formula	symmetry	functional	computed E_g [eV]
ordered Hf0.5Zr0.25Ti0.25O2	No. 25	DFT (PBE)	2.35